## Pt2CuIn(100) (I4/mmm, no. 139), 8.1 Å film
DFT-r2SCAN results
density of states N(E) averaged over approximately E_F ± 0.2 eV: 0.402 states/eV per atom

## B11 TiAu, substitutional zirconium on the gold site (Zr(Au)), 1 in 16
TM results
density of states N(E) averaged over approximately E_F ± 0.4 eV: 0.722 states/eV per atom

## K3Ta2PbO9 (P-3m1, no. 164), neutral lead on the tantalum site (Pb(Ta)), 30-atom cell, from the pure elements
DFT-HSE06 results
remark: doubtful: it includes the strain energy of another functional's geometry
formation energy E_f: 11.29 eV

## HfSSe (Cm, no. 8)
HSE06+D3 results
Hf–neighbour distance averaged over the 6 closest atoms: 2.596 Å

## Sb3AsSe6 (P21/m), sheet, 2 layers
HISS results
electron effective mass m*: 0.22 m0

## K2TaNbO6 (Cm, no. 8), neutral vacancy on the potassium sublattice (V(K)) (site 1 of 2), 30-atom cell
DFT-r2SCAN results
average nearest-neighbor outward relaxation at the defect site: 0.022 Å
maximum change in position of a host atom: 0.147 Å

## Cd2HgO3 (Imm2, no. 44)
SevenNet-0 (machine-learned potential) results
lowest optical phonon frequency at Γ (imaginary shown as negative): 32.27 1/cm

## Ga2Te3 (Cm, no. 8), neutral vacancy on the tellurium sublattice (V(Te)) (2-fold site), 35-atom cell
DFT-PBEsol results
theoretical maximum bandgap in the neighbourhood of the Fermi energy: 0.389 eV
theoretical gap between the highest occupied and lowest unoccupied levels: 0.389 eV
measured: undoped Ga2Te3 (sphalerite, F-43m): band gap = 1.35 eV (298 K)